DFT results

| Compound | Symmetry | Case | Functional | Remark | Result |
|---|---|---|---|---|---|
| clean NiSi(010) surface (indexed in Pnma with b as the shortest axis) | - | Ga atom (in Cl2Ga; bonded to 2 Cl, and to 2 Si of the surface) of reacted GaCl3 (split into Cl2Ga (on Ni and Si) and Cl (on Si)), coverage 0.89 per nm² | r²SCAN on r²SCAN+rVV10 geometries | the thin slab distorts; the surface is metastable, as it has a lower form; other products may be lower | Bader charge on Ga in the ground state 0.90 e; final-state Bader charge of Ga, including the core-hole charge 0.76 e; core-hole-induced increase in the adsorbate's Bader electron count (overestimates CT) 1.08 |
| β-Si3N4 | P63/m | aluminum interstitial defect (Al_i), charge +3, no free-carrier scattering, 1e20 defects/cm³, averaged over directions | r²SCAN + T-matrix and Boltzmann transport | this method missed its lab check on dopants that give free carriers; the defect's scattering is probably a little low; this method makes the pure crystal's conductivity far too high | κ_lat at 300 K with boundary scattering (L = 20 nm) 20.0 W/(m K); κ_lat at 300 K with boundary scattering (L = 100 nm) 42.4 W/(m K); κ_lat at 300 K with boundary scattering (L = 1000 nm) 75.9 W/(m K) |
| amorphous InGaZnO4 | - | Zn atom (bonded to 4 O at 1.93 to 2.07 Å), defect-free, quenched sample 6 | DFT-r2SCAN | such values missed their lab check; a learned potential made the glass | zinc-67 quadrupolar coupling C_Q 19.5 MHz; η (EFG) 0.32 |
| Kr–In pair (neutral atoms, isolated) | - | lowest electronic state found, spin-unrestricted | scalar-relativistic CCSD(T) | unlike r2SCAN's | net number of unpaired electrons at 0.6 Å 1; net number of unpaired electrons at 0.7 Å 1 |
| a-In–Ga–Zn–O with cation ratio In:Ga:Zn = 3:1:2 | - | O atom (of a hydroxyl; neighbours In at 2.20 Å (which has 6 O), In at 2.23 Å (6 O), In at 2.27 Å (5 O); H at 0.999 Å; 1.0 Å from the defect) at interstitial H (charge +1; as a hydroxyl; nearest metals In at 2.6 Å, In at 2.6 Å, In at 2.7 Å, Ga at 2.8 Å and Ga at 2.9 Å) | r²SCAN with a full core hole | such values missed their lab check; a learned potential made the glass | oxygen K-edge absorption threshold shift ΔE relative to the same atom in the absence of the defect 2.41 eV; shift of the intensity-weighted mean energy of the O K-edge absorption vs. the same atom with the defect absent 1.06 eV |
| HN(CH3)2(a) → CH3NHCH2(a) + H(a) on the Rh(111) facet | - | - | harmonic transition-state theory on r²SCAN+rVV10//rev-vdW-DF2 | the same calculation in rev-vdW-DF2 missed its lab check on barriers; the slab's lower magnetic state isn't used | log10 of the forward rate constant in s⁻¹ at 200 °C 6.8; log10 of the forward rate constant in s⁻¹ at 300 °C 7.8; log10 of the forward rate constant in s⁻¹ at 400 °C 8.5; log10 of the backward rate constant in site⁻¹ s⁻¹ at 300 °C and unit coverages 5.2; log10 of the reaction probability per gas-surface collision at 300 °C 0.0 |
| ZrO2 (polar orthorhombic, No. 29) doped with Al on 12.5% of cation sites and F on 6.25% of anion sites | - | stress-free, one quasi-random Zr28Al4O60F4 cell | DFT-HSE06 | not checked against measurements; the polar phase is strongly distorted; a more distorted form of the stress-free polar phase is lower; the cell is held, and may deform if free | mean optical dielectric constant 4.35 |
| O-vacancy defect with H and F added, near the a-Al2O3/a-InGaZnO4 heterointerface | - | 1.5 Å into the amorphous InGaZnO4 from interface 1 | DFT-HSE06 | one site in one model | net spin moment, q = +2 0.00 μ_B |
| wurtzite GaN with In on 8.33% of the cation sites | - | (0001) film at 0% biaxial strain, one quasi-random Ga44In4N48 cell | DFT-PBEsol | the same calculation in r2SCAN+rVV10 missed its lab check | high-frequency relative permittivity ε∞ perpendicular to c 6.06; high-frequency relative permittivity ε∞ along c 6.25 |
| gas-phase electron-impact dissociative ionization e + NbO2Br → NbOBr⁺ + O + 2e | - | - | PBE0-D3(BJ)//ωB97X-D3(BJ) | not checked against measurements | thermodynamic threshold energy at 0 K 14.34 eV |
| I in place of one N atom 4.3 Å below the TiN(100) surface | - | - | rev-vdW-DF2 | run without spin, though it may be magnetic | I z-coordinate relative to the top atoms of the clean slab (positive towards vacuum) -4.04 Å; distance of I from the ideal lattice position 0.26 Å; I–Ti NN distance 2.41 Å; I–N NN distance 2.94 Å; Bader effective charge of I -0.49 e; largest shift in a host atom's position 0.61 Å |
| SiCO glass without hydrogen (carbon content 9 at.%, represented by Si42C10O64) | - | one CO2 molecule, at one cell's bottleneck, centred 2.83 Å from the nearest atom of the undisturbed glass, closest contact C to O 2.84 Å | r²SCAN+rVV10 | the glass is a bond-switching model; for the intact gas, which may also react with the glass; one of the path's saddles is unconfirmed, so the barrier may be too low | jump length across the barrier 2.8 Å; greatest start-to-end displacement of an atom of the glass matrix in the activated hop 0.0 Å; Em of that single hop from its higher-energy site (coarser settings) 0.07 eV; activation energy for that single hop out of the deeper well (coarser computational settings) 0.13 eV |
| initially bare Si0.5Ge0.5(100), with buckled dimers (p(2×2)), after adsorbing 8.2 Br per nm² | - | removal of one surface atom as SiBr4(g), 1.23 nm² cell | RPBE//r²SCAN+rVV10 | not checked against measurements; a rebuilt layer, which a real surface needn't reach; an upper bound; one random arrangement of the alloy | energy required for removal at the least strongly held site found, any ligands being taken from the surface 0.30 eV |
| orthorhombic HfO2 | Pca21 | nickel interstitial defect (Ni_i) | DFT-r2SCAN | - | Bader charge of the Ni atom in charge state +4 1.45 e; Bader charge of the Ni atom in charge state +3 1.31 e; Bader charge of the Ni atom in charge state +2 1.14 e; Bader charge of the Ni atom in charge state +1 0.69 e; Bader charge of the Ni atom in charge state 0 0.27 e; Bader charge of the Ni atom in charge state -2 -0.37 e |
| a-InZnO (In:Zn = 1:1) | - | O atom (bonded to 2 In and 2 Zn; to 2 In and 3 Zn without the defect; 2.45 Å from the defect) at interstitial H (charge -1; as H on metal; nearest metals Zn at 1.7 Å, In at 1.8 Å, Zn at 2.5 Å, In at 2.8 Å and Zn at 3.3 Å) | LAK on r²SCAN geometries | such values missed their lab check; a learned potential made the glass; usually not the lowest form at this charge | ¹⁷O quadrupole coupling constant (C_Q) -3.30 MHz |
| gas-phase dissociative ionization e⁻ + Zr(NMe2)3 → Zr(NMe2)2 + NMe2⁺ + 2 e⁻ | - | - | ωB97M-V//ωB97X-D3(BJ) | not checked against measurements; a ground state's spin is unsure; spin-contaminated; the ion is taken intact, though it has a lower isomer | thermodynamic threshold energy at 0 K 12.66 eV |
| electron-impact fragmentation of TaFCl4 gas into the cation TaCl4⁺ and the atomic anion F⁻ | - | - | PBE0-D3(BJ)//ωB97X-D3(BJ) | not checked against measurements | thermodynamic threshold energy at 0 K 9.15 eV |
| amorphous SiO2 with 4.1 OH/nm² | - | reaction O-H* + Hf(NEtMe)4 → O-Hf(NEtMe)3* + HNEtMe (Hf(NEtMe)4 = tetrakis(ethylmethylamido)hafnium) at a full inhibitor layer of bis(dimethylamino)dimethylsilane (bound by SiMe2(NMe2)2 + H* → SiC4H12N* + C2H7N; 2.1 per nm²), 1.45 nm² cell | ωB97M-V//r²SCAN+rVV10 | not checked against measurements; one patch of a glass that a learned potential made; the slab has a lower form | energy change of reaction from isolated reactants to adsorbed products -1.36 eV; reaction energy from the separated reactants to the separated products -1.05 eV |
| Ar–Hg pair (neutral atoms, isolated) | - | lowest electronic state found, the interaction energy over the bare nuclei's repulsion | scalar-relativistic r²SCAN | not checked against measurements | screening function at an interatomic distance of 0.7 Å 0.0229; screening function at an interatomic distance of 0.8 Å 0.0157; screening function at an interatomic distance of 0.9 Å 0.0110; screening function at an interatomic distance of 1 Å 0.00786; screening function at an interatomic distance of 1.1 Å 0.00572; screening function at an interatomic distance of 1.2 Å 0.00421 |
| InN | P63mc | threading mixed (a+c) dislocation, Burgers vector 1/3⟨11-23⟩, line along [0001], glide plane (1-100), lowest core structure found, dipole array with cores 19 Å apart | DFT-r2SCAN | not checked against measurements; the cell has little or no gap, so it may not be converged; the lowest core is split in two, so its energy depends on the cell | E_core (rc = b, mean of two inequivalent cores) 1.503 eV/Å; E/L (core + elastic), average over two unlike cores 2.464 eV/Å |
| F–Cs pair (neutral atoms, isolated) | - | lowest electronic state found, relative to the separate atoms | scalar-relativistic MP2 | not checked against measurements | interatomic potential energy U(r) at r = 1.8 Å -3.031 eV; interatomic potential energy U(r) at r = 2 Å -4.739 eV |
| oxidation of a model Si(100) site by H2O2 in water (Si-Si bond of Si(OH)F-Si, edge of a Si10 cage with H caps) | - | 3 further explicit waters, etchant at 1 mol/L, multistep oxidation | r²SCAN-D4/SMD//B3LYP-D4 | this method missed its lab check | Gibbs free energy barrier at 25 °C (largest rise from the reactants or any preceding minimum) 35.6 kJ/mol; log10 of the reaction rate per bond in 1/s from the Eyring equation at 25 °C with 1 M etchant 6.6 |
| amorphous In-Ga-Zn oxide (In:Ga:Zn = 1:1:4) | - | Zn atom (bonded to 4 O at 1.94 to 1.99 Å), defect-free, quenched sample 1 | DFT-r2SCAN | such values missed their lab check; a learned potential made the glass | zinc-67 quadrupolar coupling C_Q 14.8 MHz; η (EFG) 0.79 |
| single gas-phase pair of neutral Ga atoms | - | lowest electronic state found, spin-unrestricted | scalar-relativistic r²SCAN | - | net number of unpaired electrons at 0.6 Å 0.00; net number of unpaired electrons at 0.7 Å 0.00; net number of unpaired electrons at 0.8 Å 0.00; net number of unpaired electrons at 0.9 Å 2; net number of unpaired electrons at 1 Å 2; net number of unpaired electrons at 1.1 Å 2 |
| one layer of pseudomorphic Zn on Cu(111) | - | - | r²SCAN+rVV10 | the added element's arrangement is assumed | vacuum work function 4.7 eV |
| gas-phase ion-pair formation e⁻ + IrCp(PMe3) → Ir(PMe3)⁺ + Cp⁻ + e⁻ | - | - | r²SCAN-D4//ωB97X-D3(BJ) | not checked against measurements | thermodynamic threshold energy at 0 K 8.11 eV |
| antipolar orthorhombic (Pbca) HfO2 with Si on 6.25% of the cation sites | - | clamped to the polar phase's (111) plane at 0% biaxial strain, in its own lowest orientation, one quasi-random Hf30Si2O64 cell | DFT-PBEsol | not checked against measurements | energy relative to the polar orthorhombic Pca2_1 film 18.0 meV per formula unit |
| *Co(CH2CHCH2)(CO)3 → *Co(CH2CHCH2)(CO)2 + *CO on the Si-terminated (111) facet of CoSi2 | - | - | rev-vdW-DF2 | this method missed its lab check | transition-state energy relative to the gas-phase reactant -0.29 eV |
| otherwise chlorine-covered, 2×1-reconstructed (001) surface of silicon | - | reaction SiF4(g) → SiF3* + F* (dissociative adsorption) at the two atoms of one dimer (bare Si and bare Si), 2.36 nm² cell | r²SCAN+rVV10 | this method missed its lab check on barriers | E(TS) − E(adsorbed reactants) 0.40 eV; barrier height measured from the separated reactants 0.08 eV; reverse activation energy 1.89 eV; overall energy barrier (largest rise from any state to a subsequent one) 0.40 eV |
| Pb_Sn in free-standing monolayer 1T-SnS2 | - | - | DFT-HSE06 | a lower bound, as the guest's own compounds aren't counted; not checked against measurements | formation energy of the neutral defect under Sn-rich conditions, with μ_Pb referenced to fcc Pb 1.47 eV; formation energy of the neutral defect under S-rich conditions, with μ_Pb referenced to fcc Pb 0.11 eV |
| Ru(CO)* → Ru* + CO* on the Ru(10-15) surface | - | - | rev-vdW-DF2 | this method puts whole depositions too far uphill | reaction energy at infinite separation of the adsorbed species -0.05 eV |
| Ta5As4 | I4/m | r2SCAN structure | HSE06 + Boltzmann transport with a constant mean free path | the same calculation in r2SCAN missed its lab check; so anisotropic that a polycrystal's value can lie far from the mean | apparent carrier conc. n_Hall at 295 K (from magnitude of avg. RH) 0.679 ×10²² cm⁻³; 295 K Hall mobility per nm of MFP 2.91 cm2/V·s |